| formula | space group | case | method | remark | result |
|---|---|---|---|---|---|
| tetragonal V3WMo4 | P4/mmm | point defect Vac(W) (q = 0), 32-site supercell | r2SCAN+SOC | - | density of states within about 0.4 eV of the Fermi level 0.745 states/eV per atom |
| orthorhombic NbMoSi | Pnma | - | HSE06 | - | density of states within about 0.4 eV of the Fermi level 0.550 states/eV per atom |
| tetragonal HgBa2CuO4 | P4/mmm | point defect Ag(Cu), substitution level 1/4 | GGA-PBEsol | - | density of states within about 0.4 eV of the Fermi level 0.096 states/eV per atom |
| MoSi2-type Ti2Pd | I4/mmm | point defect Cd(Pd), substitution level 1/9 | GGA-PBEsol | - | density of states within about 0.4 eV of the Fermi level 0.792 states/eV per atom |
| tetragonal W4Ag | I4/m | point defect Cd(Ag), substitution level 1/5 | r²SCAN | - | density of states within about 0.4 eV of the Fermi level 0.717 states/eV per atom |
| Y2IrNi3Ga4 | C222 | Co substituting for Ni (4-fold site), 1 in 9 | r²SCAN | - | density of states within about 0.4 eV of the Fermi level 0.570 states/eV per atom |
| tetragonal TaNb6Pd | I4/mmm | point defect V(Ta) (q = 0), 32-site supercell | BEEF-vdW | - | density of states within about 0.4 eV of the Fermi level 1.026 states/eV per atom |
| tetragonal ordered Hf0.5Zr2.5Ru2 | P4/mmm | point defect Pt(Ru) (site 1 of 2), with 25% platinum | HSE06 | - | density of states within about 0.4 eV of the Fermi level 0.502 states/eV per atom |
| tetragonal MnPb2 | I4/mcm | - | r²SCAN | not the ground state | density of states within about 0.4 eV of the Fermi level 0.613 states/eV per atom; spin polarisation near the Fermi level -36.81 %; largest spin moment on one atom 3.839 μB |
| orthorhombic ordered LaPd2Zn0.5Hg1.5 | C222 | - | BEEF-vdW | - | density of states within about 0.4 eV of the Fermi level 0.565 states/eV per atom; energy of mixing from LaPd2Zn2 and LaPd2Hg2 in the I4/mmm structure 2.207 meV/atom |
| tetragonal CaZnIn5 | P4/mmm | point defect Pb(In) (12-fold site), substitution level 1/20 | r²SCAN | - | density of states within about 0.4 eV of the Fermi level 0.378 states/eV per atom |
| hexagonal SrCo3Ge2 | P6/mmm | point defect Pd(Co), substitution level 1/18 | GGA-PBEsol | - | density of states within about 0.4 eV of the Fermi level 0.891 states/eV per atom |